{"formula": "Cu2ZnSiSe3S", "sg": "Cm", "xc": "HSE06, on the structure from r²SCANh, of the electrons alone, at long wavelengths", "n (HSE06)": 2.605, "Δn (HSE06)": 0.081}
{"formula": "popovite (Cu5O10As2)", "xc": "HSE06, on the structure from r²SCAN+U, of the electrons alone, at long wavelengths", "n (HSE06)": 1.976, "Δn (HSE06)": 0.174}
{"formula": "ZnTe", "sg": "F-43m", "xc": "HSE06, on the structure from r²SCAN+rVV10, of the electrons alone, at long wavelengths", "n (HSE06)": 2.708, "Δn (HSE06)": 0.000, "lab value": "refractive index 2.79 (at 1064 nm)"}
{"formula": "Ruddlesden–Popper Sr3Ti2O7", "sg": "I4/mmm", "xc": "HSE06, on the structure from r²SCAN, of the electrons alone, at long wavelengths", "n (HSE06)": 2.123, "Δn (HSE06)": 0.026}